Calculated properties

Calculations on CsRuO2 (I-42d) with r2SCAN yield a net magnetic moment μ of 0.00 μ_B/atom.
Calculations on Tc$_{2}$OsRh$_{2}$ (R3m) with r2SCAN yield a net magnetic moment μ of 0.00 μ_B/atom.
Calculations on ordered Ba$_{0.5}$Ca$_{0.5}$ (Fd$\bar{3}$m) with r2SCAN yield a net magnetic moment μ of 0.00 μ_B/atom.
With r2SCAN, we obtain for KFe$_{3}$GeO$_{7}$ (P3) a net magnetic moment μ of 0.42 μ_B/atom.
Calculations on LiHCl$_{2}$ (P6$_{3}$/mmc) with rev-vdW-DF2 yield a net magnetic moment μ of 0.00 μ_B/atom.
With r2SCAN, we obtain for Ra$_{2}$BaTeO$_{6}$ (Pc) a net magnetic moment μ of 0.00 μ_B/atom.
With r2SCAN, we obtain for Li2ZnO2 (R-3m) a net magnetic moment μ of 0.00 μ_B/atom.
With PBE, we obtain for Cs2PtC2 (P-3m1) a net magnetic moment μ of 0.00 μ_B/atom.
Calculations on KLiV2O6 (I-4) with r2SCAN yield a net magnetic moment μ of 0.00 μ_B/atom.
Calculations on Na2Li3Fe5O10 (Pm) with r2SCAN+U (remark: the magnetic order is undecided) yield a net magnetic moment μ of 1.12 μ_B/atom.
Calculations on HoNiIn (P$\bar{6}$2m) with r2SCAN (remark: 4f moments left out) yield a net magnetic moment μ of 0.00 μ_B/atom.
Calculations on LiSrF$_{3}$ (Pm$\bar{3}$m) with r2SCAN+rVV10 yield a net magnetic moment μ of 0.00 μ_B/atom.